r2SCAN+rVV10 predicts that a surface O atom (bonded to H and Si, and to Mo of the adsorbate; donating an H bond to O; 0.9 Å below the adsorbate-free surface's top heavy atom) beside reacted Mo(NMe2)4 (turned into C8H25MoN4 (with H from the slab, on O)) on a-SiO₂ functionalized with OH at 4.1 groups/nm² (θ = 0.69 nm⁻²) (remark: one small patch, and a learned potential made the glass; the surface is metastable, as it has a lower form; other products may be lower) has an O–H bond length of 0.98 Å, an O–Si bond length of 1.65 Å, an interatomic distance of the O-Mo bond (substrate to adsorbate) of 2.38 Å and a length of the hydrogen bond donated to oxygen, measured between H and the acceptor of 1.86 Å.